- SrCaMo2O6 (No. 26): r2SCAN net spin moment 0.0 μB per atom
- ordered HgSe0.25S0.75 (No. 6): r2SCAN+D4 net spin moment 0.0 μB per atom
- NaClO4 (sodium perchlorate) (No. 82): PBE net spin moment 0.0 μB per atom
- TlWCl6 (No. 131): r2SCAN+U+rVV10 (remark: the magnetic order is undecided) net spin moment 0.1 μB per atom
- Na2MnB2O5 (No. 41): PBE net spin moment 0.0 μB per atom
- CaCdSn (No. 62): r2SCAN+rVV10 net spin moment 0.0 μB per atom
- NiCrF6 (No. 163): r2SCAN+U net spin moment 0.0 μB per atom
- SrGeB2O6 (No. 1): PBE net spin moment 0.0 μB per atom
- NaAcS2 (No. 166): HSEsol net spin moment 0.0 μB per atom
- Na2MgAl10O17 (R3m): r2SCAN+rVV10 net spin moment 0.0 μB per atom
- Ca2AgGa (Fm-3m): r2SCAN net spin moment 0.0 μB per atom
- ZrI2Cl2 (P2/m): PBE net spin moment 0.0 μB per atom
- FeSn2S5 (C2221): r2SCAN net spin moment 0.0 μB per atom
- KAuSe2 (No. 127): optB86b-vdW net spin moment 0.0 μB per atom
- AlVO4 (aluminium vanadate) (No. 109): r2SCAN net spin moment 0.0 μB per atom
- Li2NiFe3F12 (No. 35): r2SCAN+U (remark: the magnetic order is undecided) net spin moment 0.0 μB per atom
- K2ZnP2O7 (potassium zinc pyrophosphate) (No. 136): r2SCAN+rVV10 net spin moment 0.0 μB per atom
- Pr3TiBi5 (No. 193): r2SCAN+rVV10 (remark: 4f moments left out) net spin moment 0.0 μB per atom
- Li3Cu3V2O8 (No. 15): r2SCAN net spin moment 0.0 μB per atom
- AgCuO2 (No. 53): PBE net spin moment 0.0 μB per atom
- EuPtBi (No. 62): PBE net spin moment 0.0 μB per atom
- MnPtZn2 (Fm-3m): PBE net spin moment 0.9 μB per atom
- AgIn3As2S2 (P-4m2): r2SCAN net spin moment 0.0 μB per atom
- Na2LiTlF6 (R-3): r2SCAN net spin moment 0.0 μB per atom
- K4MoO4 (P-1): r2SCAN net spin moment 0.0 μB per atom
- RuBe3 (No. 194): r2SCAN net spin moment 0.0 μB per atom
- NaBaInAs2 (No. 119): HSEsol net spin moment 0.0 μB per atom
- Sr2Pt5O12 (No. 2): r2SCAN+rVV10 net spin moment 0.0 μB per atom
- Li2BaCdBi2 (Amm2): r2SCAN net spin moment 0.0 μB per atom
- Rb2MgSb4O12 (No. 12): r2SCAN+rVV10 net spin moment 0.0 μB per atom
- K2Be3S4 (C222): PBE net spin moment 0.0 μB per atom
- CaNi2Zn3 (No. 191): PBE net spin moment 0.0 μB per atom